Simulation summary

compound  symmetry  functional  result
Ca-Pd-Zn-Ga compound Ca2PdZn4Ga3  P-4m2, #115  r2SCAN  permittivity at 633 nm (ε1) -7.4; permittivity at 633 nm (ε2) 15
V-Pt-Al compound V2Pt9Al  P4/mmm, #123  r2SCAN  largest spin moment within a sphere 1.42 μB
platinum titanium nitride PtTi3N2  P63/mmc, #194  r2SCAN  absorption of a small sphere in water (400 to 700 nm) 18 μm²/μm³; absorption of a small sphere in water (700 to 1350 nm) 4.4 μm²/μm³
Ba-Pd-In compound BaPdIn  P213, #198  r2SCAN  permittivity at 633 nm (ε1) -2.9; permittivity at 633 nm (ε2) 18
Rb3Ce2ScTe6  C2/m  r2SCAN+rVV10  electron density of states mass 4.9 m_e; effective density of conduction states at 300 K 2.7e+20 per cm³; distance to the next conduction band of its spin 0.00 eV; hole density of states mass 29 m_e; effective density of valence states at 300 K 4e+21 per cm³; distance to the next valence band of its spin 0.73 eV
Ca-Mg compound Ca7Mg  I4/mmm, #139  r2SCAN  unscreened plasma energy of free electrons 3.73 eV; least unscreened plasma energy over polarisations 3.54 eV; lowest plasmon 4.21 eV; width of clear window above plasmon 0.00 eV; plasmonic quality −ε1/ε2 at 633 nm 2.3; sunlight absorbed by an opaque piece 24 %
PaHCl6  P-1, #2  r2SCAN+rVV10 shifted to the HSE06 gap  refractive index at long wavelengths 1.84; electronic permittivity 3.40; refractive index at 589 nm 1.89; birefringence at long wavelengths 0.195; birefringence at 589 nm 0.214; Abbe number 25
La-Cu-Zn compound La2Cu5Zn12  R-3m, #166  r2SCAN  nearest neighbours (Cu–Zn) 2.53 Å; nearest neighbours (Zn–Zn) 2.53 Å; nearest neighbours (Cu–Cu) 2.59 Å; nearest neighbours (La–Cu) 3.11 Å
Sr-Ca compound Sr13Ca2  P-1, #2  r2SCAN  mean Bader charge (Sr) 0.18 e; mean Bader charge (Ca) -1.20 e
CrRhPt  I4mm  r2SCAN  mean Bader charge (Cr) 0.97 e; mean Bader charge (Rh) -0.37 e; mean Bader charge (Pt) -0.60 e
lead gadolinium silver selenide PbGdAgSe3  P21/m, #11  r2SCAN+rVV10  magnetic moment 0.00 μB per atom
strontium magnesium arsenide Sr2MgAs2  Ibam, #72  r2SCAN+rVV10  bulk modulus 46 GPa
Li2Mn(CO3)(PO4)  P21/m, #11  r2SCAN+U  nearest neighbours (C–O) 1.25 Å; nearest neighbours (P–O) 1.53 Å; nearest neighbours (Mn–O) 1.90 Å; nearest neighbours (Li–O) 1.96 Å
Ca3Mg3In2  P-62m  r2SCAN  mean Bader charge (Ca) 1.31 e; mean Bader charge (Mg) 0.37 e; mean Bader charge (In) -2.51 e
Sc4Bi2SbTe  P2/m, #10  r2SCAN+rVV10  unscreened plasma energy of free electrons 3.36 eV; lowest plasmon 15.77 eV; sunlight absorbed by an opaque piece 58 %; daylight through a 10 nm film 31 %; width of hyperbolic range 0.00 eV; mean interband ε2 from 800 to 2500 nm 9.8
Ca-Pd-Au compound CaPd5Au7  Imm2, #44  r2SCAN  unscreened plasma energy of free electrons 4.54 eV; least unscreened plasma energy over polarisations 4.35 eV; plasmonic quality −ε1/ε2 at 633 nm 0.34; sunlight absorbed by an opaque piece 37 %; daylight through a 10 nm film 31 %; width of hyperbolic range 0.00 eV